{"formula": "La,Ti-codoped polar orthorhombic (Pca2_1) Hf0.5Zr0.5O2 with La on 12.5% and Ti on 6.25% of the cation sites and compensating vacancies on 3.12% of the O sites", "case": "mechanically free, single Hf13Zr13La4Ti2O62 SQS, monodomain, long axis as 1, polarization as 3, sign of P taken from the fluorite reference", "xc": "r2SCAN+rVV10", "remark": "not checked against measurements", "piezoelectric constant e31 [C/m²]": 0.54, "piezoelectric constant e32 [C/m²]": -0.40, "piezoelectric constant e15 [C/m²]": 0.22, "piezoelectric constant e24 [C/m²]": 0.83}
{"formula": "Sc-doped polar orthorhombic ZrO2 (Pca2₁) with Sc on 12.5% of cation sites and charge-compensating vacancies on 3.12% of O sites", "case": "coherently strained (001) film, 0% biaxial, disorder represented by one Zr28Sc4O62 quasirandom cell, single ferroelectric domain, 1-axis long, 3-axis parallel to the fluorite-referenced polarization", "xc": "r2SCAN+rVV10", "remark": "not checked against measurements", "piezoelectric constant e31 [C/m²]": 1.30, "piezoelectric constant e32 [C/m²]": -1.65, "piezoelectric constant e15 [C/m²]": 0.10, "piezoelectric constant e24 [C/m²]": 0.88}
{"formula": "wurtzite GaN with 25% Ca and 12.5% Nb on the cation sublattice", "case": "σ = 0, monodomain, single SQS configuration, Ga30Ca12Nb6N48", "xc": "HSE06", "remark": "not checked against measurements", "piezoelectric constant e31 [C/m²]": -0.66, "piezoelectric constant e15 [C/m²]": -0.29, "piezoelectric constant e31,f of a clamped film [C/m²]": -0.59}